DFT results

Sr2Ca2SbBiO (space group I4mm), uniaxial strain ε = +1% along [001] by r2SCAN+D4+SOC => theoretical bandgap 0.7 eV
TiAuAl (space group F-43m) by evGW0@r2SCAN => theoretical bandgap 0.9 eV
CdGaSbS (space group R3m) by r²SCAN => theoretical bandgap 0.5 eV
HfZrN2O (space group I4mm) by HSE12 => theoretical bandgap 3.2 eV
AlB2-type ZrB2, uniaxial strain ε = -2.4% along [1-100] by HSE06 => theoretical bandgap 0.0 eV
CdThBr6 (space group C2/m) by DD-RSH-CAM => theoretical bandgap 5.2 eV
In2AlP2N (space group Cm) by HSE06 => theoretical bandgap 0.9 eV
ScTlTe3 (space group Cmc21), on the lattice of ScInTe3 by r2SCAN+D3(BJ) (remark: doubtful: the gap is so narrow that the bands may be crossed or inverted) => theoretical bandgap 0.0 eV